Relaxed structures from a DFT study of these cases:
- B on C's site with added H near the interface of SiO2 on 4H-SiC(11-20)
- B on C's site near the interface of SiO2 on 4H-SiC(11-20)

They can include metastable forms and reference structures, such as a clean host or a free molecule. Learned potentials proposed many of the starting structures, and made any amorphous part.

A periodic cell (BC79H4O57Si106, charge -3), relaxed in r2SCAN:
247
Lattice="10.6618 0 0 0 10.0772 0 0.455 0.5969 26.1351" pbc="T T T"
C 8.103 2.123 0.516
Si 2.811 0.164 0.615
C 2.826 2.087 0.577
C 4.555 7.087 0.636
C 6.421 9.532 0.626
Si 8.123 0.221 0.72
Si 4.574 5.196 0.707
C 10.057 7.231 0.734
Si 6.348 7.635 0.663
C 1.091 9.522 0.744
Si 1.023 2.643 0.768
Si 6.331 2.737 0.768
C 0.938 4.54 0.767
C 6.342 4.609 0.806
Si 9.926 5.362 0.781
Si 1.183 7.678 0.88
Si 9.027 2.74 2.139
Si 0.137 0.181 2.221
Si 5.456 0.157 2.169
C 5.468 2.048 2.249
Si 3.702 2.678 2.183
C 3.693 4.562 2.224
C 7.278 7.118 2.21
Si 3.729 7.723 2.242
Si 9.056 7.781 2.235
C 3.684 9.626 2.177
C 9.024 9.668 2.222
C 0.127 2.065 2.254
C 9.035 4.631 2.256
Si 1.919 5.172 2.284
Si 7.256 5.235 2.306
C 1.992 7.042 2.356
Si 2.813 0.176 3.741
C 2.805 2.07 3.727
C 8.144 2.098 3.71
C 1.039 9.619 3.748
C 6.369 9.627 3.718
Si 8.14 0.205 3.763
Si 1.023 2.69 3.796
Si 6.361 2.693 3.785
C 1.028 4.572 3.805
C 6.361 4.583 3.801
Si 4.588 5.211 3.779
Si 9.921 5.223 3.805
C 4.622 7.109 3.756
C 9.926 7.125 3.77
Si 1.049 7.73 3.821
Si 6.39 7.743 3.765
Si 0.15 0.177 5.31
Si 5.479 0.178 5.292
C 0.143 2.069 5.314
C 5.478 2.071 5.305
Si 3.699 2.695 5.295
Si 9.031 2.704 5.297
C 3.703 4.585 5.303
C 9.032 4.591 5.318
Si 1.928 5.214 5.34
Si 7.255 5.219 5.339
C 1.936 7.109 5.331
C 7.267 7.115 5.295
Si 3.714 7.736 5.308
Si 9.038 7.744 5.318
C 3.703 9.624 5.268
C 9.03 9.635 5.287
Si 2.821 0.179 6.833
Si 8.146 0.182 6.846
C 2.814 2.075 6.819
C 8.143 2.077 6.826
C 4.601 7.114 6.823
C 9.931 7.117 6.836
C 1.041 9.627 6.832
C 6.371 9.627 6.818
Si 1.037 2.697 6.868
Si 6.366 2.698 6.865
C 1.041 4.586 6.858
C 6.371 4.587 6.856
Si 4.596 5.221 6.861
Si 9.928 5.221 6.866
Si 1.048 7.739 6.873
Si 6.374 7.739 6.851
C 3.711 9.626 8.339
C 0.148 2.076 8.393
C 5.482 2.075 8.386
Si 3.704 2.704 8.384
Si 9.035 2.701 8.394
C 3.713 4.59 8.38
C 9.039 4.588 8.379
Si 1.939 5.221 8.411
Si 7.262 5.222 8.409
C 1.94 7.115 8.383
C 7.264 7.116 8.368
Si 3.719 7.738 8.393
Si 9.037 7.74 8.389
C 9.037 9.629 8.364
Si 0.153 10.258 8.396
Si 5.483 10.255 8.388
C 2.813 2.075 9.884
C 8.148 2.074 9.916
C 1.052 4.588 9.929
C 6.382 4.587 9.929
Si 9.941 5.223 9.926
C 4.605 7.114 9.894
C 9.94 7.114 9.892
Si 1.053 7.741 9.941
Si 6.375 7.737 9.94
C 1.045 9.632 9.905
C 6.377 9.629 9.906
Si 2.825 10.259 9.901
Si 8.151 10.253 9.929
Si 1.047 2.702 9.958
Si 6.368 2.699 9.957
Si 4.604 5.23 9.955
Si 3.702 2.698 11.448
C 9.058 4.585 11.441
C 1.929 7.114 11.44
C 7.305 7.12 11.436
C 3.699 9.646 11.38
C 9.064 9.628 11.432
C 5.482 2.077 11.482
C 10.811 2.082 11.501
Si 9.043 2.698 11.468
C 3.725 4.565 11.456
Si 1.972 5.229 11.481
Si 7.272 5.232 11.483
Si 9.065 7.74 11.452
Si 3.722 7.753 11.498
Si 5.473 10.251 11.482
Si 10.836 10.254 11.48
C 2.773 2.044 12.899
C 8.142 2.05 12.988
C 1.111 4.612 13.029
C 6.416 4.574 13.017
Si 9.989 5.231 12.96
C 9.982 7.108 12.96
Si 1.108 7.736 13.03
Si 6.365 7.767 12.994
C 1.061 9.615 12.988
C 6.42 9.665 12.973
Si 2.853 10.234 12.996
Si 8.161 10.226 12.991
Si 1.074 2.724 13.065
Si 6.373 2.707 13.052
Si 4.608 5.222 13.055
B 4.562 7.143 13.104
Si 9.03 2.716 14.435
C 3.787 9.708 14.384
Si 3.595 2.532 14.465
C 9.082 4.593 14.47
Si 7.324 5.307 14.488
C 7.357 7.157 14.494
Si 9.081 7.692 14.49
C 9.097 9.548 14.468
Si 5.455 10.235 14.537
Si 10.826 10.181 14.536
C 10.775 2.01 14.601
C 5.407 2.058 14.563
C 3.738 4.444 14.599
Si 2.039 5.315 14.584
C 1.954 7.167 14.587
Si 3.731 7.943 14.881
H 8.583 9.912 15.365
H 2.865 2.09 15.663
O 1.001 4.955 15.81
O 9.765 6.896 15.812
O 6.274 9.47 15.786
O 5.492 2.687 15.905
O 6.491 4.958 15.855
Si 10.072 5.288 15.892
O 4.948 7.179 15.852
Si 6.406 7.83 15.944
O 0.723 9.475 15.902
O 8.484 2.329 15.963
O 0.373 2.386 16.031
Si 5.01 4.287 15.956
Si 1.575 8.091 16.165
O 3.08 8.43 16.52
Si 9.713 2.795 16.933
O 9.639 4.413 17.22
O 4.369 4.604 17.417
O 7.127 7.527 17.409
O 1.017 7.335 17.544
O 9.683 2.074 18.365
Si 7.116 8.134 18.892
Si 4.475 4.303 18.969
Si 1.45 7.712 19.03
O 5.678 8.871 19.066
O 8.451 9.057 19.083
O 4 2.81 19.315
O 3.037 7.977 19.252
O 6.017 4.426 19.443
O 0.51 8.974 19.466
O 3.641 10.4 19.552
O 3.573 5.313 19.842
Si 4.224 8.93 19.753
Si 9.284 2.174 19.912
O 7.728 2.532 20.11
O 1.195 6.474 20.075
Si 9.718 9.304 20.069
Si 3.274 1.709 20.206
O 7.233 7.112 20.155
O 1.684 1.983 20.253
O 9.62 0.752 20.572
Si 6.821 3.739 20.655
O 10.154 3.25 20.754
Si 2.375 5.689 20.852
Si 0.968 2.952 21.325
O 4.458 8.62 21.343
O 7.711 4.877 21.36
O 9.628 8.45 21.43
O 1.749 4.349 21.493
Si 7.163 6.374 21.58
O 3.71 1.722 21.77
O 5.792 3.232 21.774
O 5.636 6.39 22.134
O 3.004 6.544 22.086
Si 4.368 7.373 22.357
Si 4.966 2.183 22.65
O 0.986 2.252 22.804
O 8.076 6.986 22.774
Si 8.937 8.347 22.862
O 5.872 0.909 22.997
O 7.937 9.56 23.195
Si 7.159 0.676 23.942
O 8.056 2.032 23.924
O 4.409 7.924 23.88
O 4.496 2.877 24.022
O 10.036 3.763 24.047
O 10.109 8.273 23.983
Si 0.851 3.115 24.164
O 2.212 4.013 24.339
O 7.597 4.567 24.433
Si 8.637 3.302 24.748
Si 3.631 3.663 25.118
Si 3.967 8.36 25.361
Si 10.302 8.986 25.413
O 6.461 10.505 25.405
O 4.324 5.092 25.513
Si 7.776 5.803 25.501
O 7.458 7.428 25.463
O 0.973 9.956 25.511
O 3.867 9.999 25.463
O 9.155 10.129 25.528
O 0.756 2.449 25.641
H 6.017 2.912 25.73
O 9.387 5.662 25.67
O 2.479 7.75 25.688
H 1.919 5.533 26.031

A periodic cell (BC79H4O57Si106, charge -2, net moment 1 μB), relaxed in r2SCAN:
247
Lattice="10.6618 0 0 0 10.0772 0 0.455 0.5969 26.1351" pbc="T T T"
C 8.104 2.125 0.515
Si 2.812 0.167 0.613
C 2.827 2.089 0.577
C 4.558 7.09 0.638
C 6.424 9.532 0.628
Si 8.125 0.224 0.718
Si 4.576 5.198 0.704
C 10.059 7.233 0.734
Si 6.351 7.636 0.661
C 1.093 9.524 0.746
Si 1.024 2.645 0.766
Si 6.333 2.739 0.764
C 0.941 4.542 0.767
C 6.344 4.611 0.805
Si 9.928 5.364 0.777
Si 1.185 7.68 0.879
Si 9.028 2.742 2.135
Si 0.137 0.183 2.22
Si 5.459 0.162 2.169
C 5.469 2.051 2.249
Si 3.704 2.681 2.18
C 3.695 4.565 2.224
C 7.282 7.12 2.211
Si 3.731 7.724 2.24
Si 9.059 7.783 2.232
C 3.685 9.629 2.179
C 9.026 9.671 2.222
C 0.128 2.068 2.255
C 9.037 4.633 2.256
Si 1.922 5.174 2.281
Si 7.258 5.237 2.303
C 1.995 7.045 2.357
Si 2.815 0.18 3.74
C 2.806 2.073 3.727
C 8.145 2.101 3.71
C 1.042 9.621 3.749
C 6.371 9.629 3.718
Si 8.142 0.207 3.759
Si 1.024 2.693 3.793
Si 6.363 2.695 3.781
C 1.03 4.575 3.805
C 6.362 4.585 3.802
Si 4.591 5.213 3.776
Si 9.923 5.225 3.802
C 4.626 7.112 3.757
C 9.93 7.127 3.771
Si 1.051 7.732 3.819
Si 6.393 7.745 3.764
Si 0.151 0.181 5.306
Si 5.482 0.18 5.286
C 0.144 2.072 5.315
C 5.48 2.074 5.305
Si 3.701 2.698 5.29
Si 9.033 2.707 5.293
C 3.704 4.588 5.304
C 9.035 4.593 5.319
Si 1.93 5.216 5.337
Si 7.258 5.221 5.336
C 1.939 7.112 5.332
C 7.27 7.118 5.297
Si 3.717 7.737 5.304
Si 9.041 7.746 5.315
C 3.706 9.627 5.269
C 9.032 9.638 5.287
Si 2.822 0.181 6.826
Si 8.148 0.185 6.841
C 2.816 2.078 6.819
C 8.145 2.08 6.826
C 4.604 7.116 6.824
C 9.933 7.12 6.837
Si 6.377 7.741 6.847
C 1.043 9.63 6.832
C 6.374 9.63 6.817
Si 1.038 2.7 6.864
Si 6.368 2.701 6.859
C 1.042 4.589 6.859
C 6.372 4.59 6.856
Si 4.598 5.223 6.858
Si 9.929 5.223 6.862
Si 1.05 7.741 6.87
C 3.713 9.629 8.337
C 0.15 2.079 8.393
C 5.484 2.078 8.385
Si 3.706 2.708 8.377
Si 9.037 2.704 8.388
C 3.715 4.594 8.382
C 9.041 4.591 8.38
Si 1.94 5.223 8.408
Si 7.264 5.225 8.404
C 1.942 7.117 8.385
C 7.267 7.118 8.37
Si 3.72 7.739 8.385
Si 9.04 7.742 8.386
C 9.04 9.632 8.363
Si 0.154 10.261 8.389
Si 5.487 10.258 8.379
C 2.815 2.083 9.883
C 8.15 2.077 9.916
Si 6.372 2.704 9.948
C 1.052 4.591 9.932
C 6.383 4.591 9.931
Si 9.941 5.225 9.924
C 4.608 7.117 9.894
C 9.941 7.117 9.895
Si 1.052 7.742 9.936
Si 6.379 7.738 9.934
C 1.049 9.635 9.904
C 6.382 9.63 9.901
Si 2.825 10.268 9.885
Si 8.156 10.256 9.921
Si 1.046 2.706 9.952
Si 4.605 5.23 9.951
Si 3.705 2.7 11.44
C 9.058 4.589 11.445
C 1.929 7.117 11.443
C 7.306 7.122 11.441
C 9.069 9.629 11.43
C 3.706 9.652 11.366
C 5.484 2.081 11.478
C 10.813 2.083 11.503
Si 9.044 2.703 11.464
C 3.725 4.57 11.464
Si 1.968 5.23 11.48
Si 7.272 5.232 11.481
Si 9.071 7.74 11.451
Si 3.717 7.76 11.477
Si 5.484 10.258 11.461
Si 10.838 10.256 11.473
C 2.777 2.034 12.9
Si 2.844 10.224 12.948
C 8.142 2.059 12.988
Si 6.374 2.708 13.045
C 1.111 4.611 13.033
C 6.406 4.581 13.023
Si 9.987 5.231 12.963
C 9.986 7.11 12.968
Si 1.113 7.732 13.034
Si 6.383 7.776 12.993
C 1.063 9.613 12.992
C 6.432 9.672 12.958
Si 8.173 10.237 12.978
Si 1.071 2.722 13.063
Si 4.595 5.221 13.069
B 4.568 7.165 13.086
C 3.852 9.615 14.295
Si 9.029 2.721 14.439
Si 3.602 2.542 14.451
C 9.077 4.598 14.475
Si 7.319 5.305 14.494
C 7.354 7.158 14.501
Si 9.08 7.694 14.493
C 9.089 9.55 14.461
Si 5.512 10.225 14.521
Si 10.812 10.187 14.533
C 5.407 2.045 14.562
C 10.775 2.014 14.601
C 3.73 4.438 14.614
Si 2.028 5.304 14.594
C 1.966 7.162 14.607
Si 3.689 7.957 14.989
H 8.579 9.921 15.358
H 2.9 1.996 15.63
O 0.992 4.955 15.817
O 9.775 6.904 15.813
O 6.274 9.463 15.79
O 5.497 2.676 15.897
O 6.479 4.965 15.859
Si 10.063 5.288 15.902
O 4.931 7.188 15.858
O 0.705 9.476 15.899
O 8.487 2.326 15.964
O 0.375 2.388 16.028
Si 5.01 4.274 15.974
Si 6.408 7.819 15.956
Si 1.529 8.087 16.187
O 3.04 8.481 16.526
Si 9.715 2.79 16.94
O 9.631 4.41 17.222
O 4.362 4.59 17.424
O 7.115 7.514 17.415
O 1.014 7.326 17.561
O 9.693 2.065 18.366
Si 7.107 8.126 18.905
Si 4.465 4.3 18.985
Si 1.44 7.713 19.056
O 5.665 8.858 19.058
O 8.443 9.048 19.077
O 3.029 7.981 19.245
O 3.993 2.806 19.322
O 6.008 4.433 19.446
O 0.495 8.975 19.463
O 3.643 10.398 19.557
O 3.555 5.315 19.838
Si 4.218 8.926 19.764
Si 9.279 2.172 19.913
O 7.723 2.539 20.085
O 1.187 6.478 20.096
Si 9.702 9.301 20.073
Si 3.269 1.704 20.218
O 7.226 7.107 20.164
O 1.678 1.974 20.257
O 9.6 0.748 20.573
Si 6.819 3.737 20.653
O 10.15 3.244 20.755
Si 2.368 5.683 20.866
Si 0.962 2.943 21.331
O 4.456 8.608 21.346
O 7.711 4.872 21.361
O 9.617 8.442 21.43
O 1.743 4.34 21.497
Si 7.162 6.366 21.592
O 3.705 1.718 21.78
O 5.791 3.22 21.767
O 5.635 6.379 22.142
O 3.003 6.535 22.096
Si 4.369 7.363 22.366
Si 4.966 2.179 22.654
O 0.982 2.244 22.809
O 8.076 6.98 22.783
Si 8.934 8.343 22.868
O 5.87 0.904 23.002
O 7.935 9.556 23.201
Si 7.157 0.673 23.945
O 8.054 2.03 23.925
O 4.413 7.923 23.884
O 4.502 2.881 24.023
O 10.036 3.762 24.046
O 10.113 8.275 23.983
Si 0.85 3.112 24.166
O 2.211 4.009 24.34
O 7.596 4.567 24.433
Si 8.636 3.302 24.744
Si 3.632 3.665 25.116
Si 3.97 8.363 25.362
Si 10.305 8.988 25.412
O 6.46 10.505 25.41
O 4.322 5.094 25.515
Si 7.778 5.804 25.498
O 7.462 7.43 25.464
O 0.976 9.96 25.515
O 3.871 10.002 25.465
O 9.158 10.13 25.529
O 0.754 2.45 25.645
H 6.016 2.91 25.731
O 9.389 5.663 25.668
O 2.482 7.752 25.689
H 1.921 5.534 26.031

A periodic cell (BC79H4O57Si106, net moment 1 μB), relaxed in r2SCAN:
247
Lattice="10.6618 0 0 0 10.0772 0 0.455 0.5969 26.1351" pbc="T T T"
C 8.105 2.124 0.515
Si 2.813 0.168 0.611
C 2.83 2.089 0.579
C 4.561 7.09 0.644
C 6.425 9.532 0.626
Si 8.126 0.225 0.712
Si 4.578 5.199 0.702
C 10.059 7.233 0.733
Si 6.353 7.636 0.658
C 1.094 9.524 0.745
Si 1.027 2.647 0.768
Si 6.335 2.739 0.761
C 0.943 4.543 0.768
C 6.345 4.611 0.804
Si 9.93 5.364 0.771
Si 1.184 7.681 0.877
Si 9.031 2.743 2.128
Si 0.138 0.185 2.215
Si 5.46 0.163 2.163
Si 3.708 2.682 2.176
C 3.697 4.566 2.227
C 7.283 7.121 2.214
Si 3.731 7.726 2.238
Si 9.059 7.784 2.226
C 3.687 9.63 2.183
C 9.027 9.671 2.222
C 0.13 2.069 2.26
C 5.472 2.051 2.251
C 9.039 4.634 2.256
Si 1.924 5.176 2.277
Si 7.26 5.238 2.297
C 1.996 7.046 2.36
Si 2.816 0.182 3.735
C 2.809 2.074 3.731
C 8.148 2.102 3.712
C 6.373 9.63 3.72
Si 8.144 0.209 3.751
Si 1.027 2.695 3.788
Si 6.366 2.697 3.774
C 1.033 4.577 3.808
C 6.365 4.587 3.804
Si 4.594 5.214 3.77
Si 9.926 5.227 3.794
C 4.627 7.113 3.763
C 9.931 7.129 3.773
Si 1.052 7.734 3.813
Si 6.395 7.746 3.757
C 1.044 9.623 3.752
Si 0.153 0.183 5.298
Si 5.484 0.182 5.277
C 0.148 2.074 5.319
C 5.483 2.075 5.308
Si 3.705 2.699 5.282
Si 9.036 2.709 5.283
C 3.707 4.589 5.307
C 9.038 4.595 5.321
Si 1.933 5.218 5.329
Si 7.262 5.223 5.327
C 1.941 7.114 5.337
C 7.272 7.119 5.301
Si 3.718 7.739 5.297
Si 9.043 7.749 5.306
C 3.709 9.628 5.274
C 9.034 9.64 5.289
Si 2.824 0.184 6.816
Si 8.152 0.189 6.829
C 2.82 2.079 6.823
C 8.15 2.083 6.83
Si 6.373 2.703 6.847
Si 4.602 5.223 6.846
C 4.606 7.117 6.831
C 9.935 7.122 6.842
Si 6.38 7.743 6.836
C 1.045 9.632 6.837
C 6.377 9.631 6.82
Si 1.042 2.703 6.855
C 1.046 4.591 6.863
C 6.376 4.592 6.859
Si 9.932 5.225 6.852
Si 1.05 7.744 6.859
C 3.716 9.63 8.346
C 0.154 2.083 8.399
C 5.489 2.08 8.389
Si 3.711 2.709 8.363
Si 9.041 2.707 8.377
C 3.718 4.595 8.385
C 9.046 4.594 8.385
Si 1.942 5.224 8.397
Si 7.27 5.225 8.392
C 1.942 7.12 8.392
C 7.269 7.12 8.375
Si 3.717 7.741 8.366
Si 9.043 7.746 8.374
C 9.043 9.634 8.366
Si 0.155 10.267 8.378
Si 5.492 10.262 8.365
C 2.817 2.086 9.884
C 8.158 2.081 9.922
Si 1.047 2.711 9.942
Si 6.381 2.705 9.934
C 1.057 4.596 9.937
C 6.39 4.593 9.935
Si 4.611 5.217 9.934
Si 9.944 5.226 9.915
C 4.615 7.112 9.9
C 9.938 7.12 9.901
Si 1.044 7.748 9.922
Si 6.39 7.742 9.919
C 1.05 9.64 9.912
C 6.388 9.631 9.903
Si 2.82 10.28 9.866
Si 8.165 10.263 9.908
Si 3.708 2.689 11.424
C 1.923 7.123 11.45
C 7.309 7.118 11.448
Si 9.09 7.747 11.449
Si 3.669 7.79 11.398
C 9.072 9.635 11.434
C 3.71 9.663 11.371
Si 5.497 10.268 11.437
C 5.49 2.082 11.479
C 10.821 2.091 11.512
Si 9.051 2.711 11.458
C 3.727 4.561 11.462
C 9.069 4.596 11.453
Si 1.966 5.227 11.472
Si 7.285 5.221 11.472
Si 10.84 10.267 11.466
C 2.786 2.037 12.909
B 4.693 7.072 12.869
Si 2.822 10.245 12.917
C 8.153 2.071 12.996
Si 6.389 2.699 13.034
C 1.123 4.626 13.044
C 6.419 4.572 13.029
Si 9.992 5.238 12.968
C 10.001 7.12 12.983
Si 1.122 7.746 13.037
Si 6.477 7.808 13.003
C 1.065 9.622 13.012
C 6.439 9.684 12.954
Si 8.19 10.26 12.968
Si 1.069 2.731 13.067
Si 4.601 5.118 13.063
C 3.924 9.545 14.214
Si 3.612 2.544 14.453
Si 9.035 2.737 14.453
C 9.082 4.617 14.487
Si 7.325 5.303 14.505
C 7.366 7.164 14.521
Si 9.099 7.71 14.501
C 9.072 9.565 14.457
Si 5.576 10.244 14.521
Si 10.785 10.212 14.533
C 5.417 2.046 14.567
C 10.781 2.033 14.61
C 3.742 4.437 14.628
Si 2.042 5.302 14.599
C 2.042 7.184 14.625
Si 3.586 8.085 15.21
H 8.574 9.941 15.358
H 2.932 1.957 15.63
O 4.888 7.243 15.721
O 1.007 4.984 15.819
O 9.836 6.936 15.809
O 6.261 9.467 15.808
O 5.528 2.68 15.889
O 6.455 5.011 15.864
Si 10.075 5.297 15.917
O 0.627 9.47 15.908
O 8.497 2.341 15.971
O 0.385 2.41 16.028
Si 5.018 4.265 16.009
Si 6.411 7.824 15.963
Si 1.426 8.097 16.239
O 2.932 8.675 16.582
Si 9.725 2.798 16.963
O 9.641 4.425 17.227
O 4.344 4.594 17.429
O 7.042 7.478 17.419
O 1.04 7.282 17.586
O 9.711 2.067 18.372
Si 7.074 8.099 18.93
Si 4.442 4.295 19.008
O 5.634 8.833 19.046
O 8.422 9.005 19.047
Si 1.429 7.698 19.108
O 3.012 7.997 19.232
O 3.927 2.813 19.312
O 5.994 4.408 19.427
O 0.455 8.949 19.436
O 3.661 10.401 19.565
O 3.551 5.339 19.839
Si 4.205 8.923 19.794
Si 9.27 2.159 19.924
O 7.716 2.536 20.052
O 1.183 6.465 20.131
Si 9.666 9.272 20.07
Si 3.249 1.695 20.236
O 7.196 7.082 20.173
O 1.651 1.921 20.273
O 9.561 0.719 20.554
Si 6.81 3.723 20.645
O 10.141 3.216 20.774
Si 2.367 5.657 20.897
Si 0.953 2.905 21.35
O 7.703 4.855 21.351
O 9.59 8.414 21.419
O 4.442 8.58 21.359
O 1.755 4.296 21.483
Si 7.151 6.342 21.612
O 5.776 3.202 21.744
O 3.691 1.719 21.789
O 2.996 6.51 22.123
O 5.623 6.351 22.151
Si 4.363 7.338 22.391
Si 4.961 2.172 22.659
O 0.976 2.219 22.827
O 8.067 6.966 22.791
Si 8.925 8.332 22.874
O 5.864 0.896 22.999
O 7.929 9.548 23.194
Si 7.154 0.668 23.943
O 8.049 2.026 23.921
O 4.42 7.914 23.895
O 4.511 2.89 24.022
O 10.036 3.756 24.044
O 10.113 8.273 23.976
Si 0.846 3.101 24.177
O 2.208 3.998 24.34
O 7.594 4.565 24.431
Si 8.634 3.298 24.738
Si 3.633 3.666 25.114
Si 3.971 8.363 25.369
Si 10.307 8.988 25.406
O 6.459 10.501 25.41
O 4.32 5.096 25.517
Si 7.779 5.803 25.494
O 7.464 7.43 25.465
O 0.978 9.959 25.516
O 3.874 10.001 25.468
O 9.158 10.128 25.526
O 0.749 2.447 25.657
H 6.014 2.905 25.733
O 9.39 5.659 25.667
O 2.484 7.749 25.694
H 1.924 5.534 26.032

A periodic cell (BC79H4O57Si106, charge +1), relaxed in r2SCAN:
247
Lattice="10.6618 0 0 0 10.0772 0 0.455 0.5969 26.1351" pbc="T T T"
C 8.11 2.126 0.509
Si 2.817 0.172 0.601
C 2.835 2.092 0.574
C 4.565 7.093 0.64
C 6.43 9.535 0.619
Si 8.131 0.228 0.703
Si 4.582 5.201 0.694
C 10.064 7.236 0.73
Si 6.357 7.639 0.651
C 1.099 9.527 0.739
Si 1.032 2.65 0.762
Si 6.34 2.742 0.752
C 0.948 4.546 0.764
C 6.35 4.613 0.798
Si 9.935 5.367 0.763
Si 1.189 7.684 0.871
Si 9.036 2.746 2.117
Si 0.142 0.19 2.205
Si 5.465 0.167 2.152
C 5.477 2.055 2.246
Si 3.713 2.686 2.166
C 3.702 4.569 2.223
C 7.288 7.124 2.21
Si 3.736 7.729 2.229
Si 9.064 7.788 2.218
C 3.692 9.633 2.175
C 9.032 9.675 2.216
C 0.135 2.073 2.257
C 9.044 4.637 2.251
Si 1.929 5.18 2.269
Si 7.266 5.241 2.287
C 2.001 7.05 2.357
Si 2.821 0.186 3.72
Si 8.149 0.214 3.74
C 2.814 2.079 3.726
C 8.154 2.107 3.708
Si 6.4 7.75 3.748
C 1.049 9.628 3.746
C 6.379 9.634 3.712
Si 1.033 2.7 3.779
Si 6.372 2.701 3.763
C 1.038 4.581 3.805
C 6.37 4.591 3.799
Si 4.599 5.218 3.76
Si 9.931 5.231 3.785
C 4.632 7.117 3.759
C 9.936 7.132 3.77
Si 1.056 7.738 3.805
Si 0.158 0.188 5.285
Si 5.49 0.187 5.26
C 0.153 2.079 5.316
C 5.488 2.08 5.303
Si 3.71 2.705 5.27
Si 9.042 2.713 5.272
C 3.712 4.595 5.305
C 9.043 4.599 5.318
Si 1.937 5.224 5.32
Si 7.267 5.228 5.315
C 1.945 7.119 5.335
C 7.277 7.123 5.299
Si 3.722 7.745 5.286
Si 9.047 7.753 5.296
C 3.715 9.633 5.262
C 9.04 9.644 5.282
Si 2.829 0.19 6.792
Si 8.158 0.193 6.814
C 2.825 2.086 6.819
C 8.155 2.087 6.825
Si 1.046 2.708 6.844
Si 6.379 2.708 6.833
Si 4.608 5.231 6.835
Si 9.937 5.23 6.842
C 4.611 7.123 6.83
C 9.939 7.126 6.841
Si 6.385 7.749 6.826
C 1.051 9.638 6.83
C 6.384 9.636 6.809
C 1.051 4.596 6.863
C 6.381 4.597 6.856
Si 1.054 7.75 6.85
Si 5.5 0.19 8.341
Si 3.718 2.72 8.346
C 3.723 9.64 8.322
Si 0.16 0.193 8.363
C 0.158 2.087 8.396
C 5.493 2.087 8.383
Si 9.045 2.71 8.365
C 3.723 4.605 8.388
C 9.05 4.597 8.383
Si 1.943 5.231 8.39
Si 7.277 5.231 8.377
C 1.945 7.126 8.395
C 7.271 7.124 8.378
Si 3.72 7.75 8.355
Si 9.047 7.75 8.366
C 9.05 9.638 8.356
Si 2.822 10.294 9.821
C 2.818 2.111 9.877
C 8.162 2.083 9.918
Si 1.04 2.716 9.935
Si 6.389 2.71 9.914
C 1.058 4.6 9.942
C 6.393 4.599 9.931
Si 4.625 5.234 9.912
Si 9.943 5.231 9.908
C 4.612 7.12 9.91
C 9.938 7.122 9.904
Si 6.393 7.748 9.915
Si 1.044 7.752 9.915
C 1.06 9.645 9.903
C 6.399 9.636 9.884
Si 8.178 10.264 9.891
C 3.71 9.699 11.314
Si 3.704 2.651 11.425
Si 9.054 2.71 11.448
Si 3.643 7.802 11.36
C 9.093 9.633 11.419
Si 5.511 10.275 11.397
C 5.492 2.09 11.468
C 10.823 2.086 11.513
C 3.727 4.605 11.48
C 9.067 4.594 11.455
Si 1.937 5.231 11.479
Si 7.293 5.226 11.452
C 1.917 7.119 11.464
C 7.3 7.115 11.464
Si 9.094 7.745 11.45
Si 10.856 10.26 11.458
C 2.786 1.997 12.919
C 6.478 9.699 12.909
Si 2.843 10.174 12.905
Si 8.218 10.254 12.942
C 8.153 2.076 12.994
Si 6.381 2.645 13.035
C 6.408 4.594 13.036
Si 9.983 5.229 12.975
C 9.994 7.109 12.995
Si 6.516 7.791 13.022
C 1.07 9.606 13.018
Si 1.062 2.707 13.071
C 1.121 4.611 13.052
Si 4.608 4.867 13.056
Si 1.118 7.733 13.067
B 4.558 8.007 13.085
C 4.03 9.216 14.014
C 9.06 9.551 14.446
Si 3.598 2.506 14.457
Si 9.033 2.723 14.463
C 9.077 4.601 14.494
Si 7.333 5.283 14.539
C 7.349 7.138 14.548
Si 9.091 7.694 14.518
Si 5.56 10.152 14.476
Si 10.776 10.195 14.536
C 5.381 1.975 14.559
C 10.776 2.015 14.614
C 3.752 4.447 14.628
Si 2.01 5.3 14.614
C 2.018 7.165 14.676
Si 3.562 8.059 15.306
H 8.56 9.94 15.341
H 2.897 2.003 15.657
O 0.997 4.937 15.83
O 9.823 6.912 15.822
O 4.856 7.197 15.824
O 6.237 9.427 15.79
O 5.494 2.618 15.878
O 6.463 4.949 15.879
Si 10.067 5.274 15.939
O 0.58 9.455 15.92
O 8.488 2.32 15.971
O 0.374 2.381 16.032
Si 5.026 4.214 16.038
Si 6.385 7.79 16.005
Si 1.387 8.093 16.277
O 2.881 8.724 16.608
Si 9.714 2.765 16.978
O 9.625 4.394 17.234
O 4.323 4.541 17.43
O 7.061 7.457 17.433
O 1.02 7.261 17.61
O 9.705 2.031 18.378
Si 4.427 4.273 19.026
Si 7.071 8.086 18.95
O 5.62 8.803 19.028
Si 1.415 7.688 19.135
O 8.412 9 19.055
O 2.999 7.983 19.235
O 3.918 2.791 19.324
O 5.982 4.402 19.42
O 0.443 8.945 19.439
O 3.662 10.383 19.571
O 3.527 5.328 19.827
Si 4.199 8.902 19.798
Si 9.26 2.144 19.935
O 7.708 2.533 20.035
Si 9.655 9.263 20.084
O 1.169 6.457 20.155
O 7.191 7.074 20.192
Si 3.241 1.671 20.25
O 1.644 1.897 20.278
O 9.544 0.707 20.573
Si 6.802 3.714 20.64
O 10.139 3.204 20.77
Si 2.358 5.642 20.908
O 7.7 4.84 21.347
Si 0.948 2.886 21.354
O 9.584 8.392 21.422
O 4.45 8.553 21.355
O 1.754 4.275 21.483
Si 7.151 6.325 21.629
O 5.761 3.19 21.728
O 3.684 1.699 21.801
O 2.999 6.49 22.128
O 5.623 6.327 22.165
Si 4.366 7.319 22.397
Si 4.959 2.162 22.659
O 0.97 2.204 22.831
O 8.069 6.949 22.805
Si 8.924 8.319 22.881
O 5.87 0.891 22.993
O 7.93 9.538 23.194
Si 7.16 0.664 23.937
O 8.053 2.023 23.914
O 4.424 7.909 23.894
O 4.519 2.888 24.02
O 10.04 3.757 24.04
O 10.119 8.267 23.975
Si 0.847 3.096 24.174
O 2.211 3.992 24.334
O 7.596 4.563 24.426
Si 8.637 3.297 24.728
Si 3.637 3.667 25.107
Si 3.974 8.365 25.365
Si 10.313 8.99 25.4
O 6.463 10.503 25.405
O 4.322 5.098 25.512
Si 7.784 5.805 25.485
O 7.47 7.432 25.461
O 0.984 9.96 25.511
O 3.878 10.003 25.461
O 9.164 10.129 25.52
O 0.749 2.448 25.658
H 6.017 2.904 25.727
O 9.394 5.661 25.661
O 2.489 7.75 25.692
H 1.93 5.536 26.027
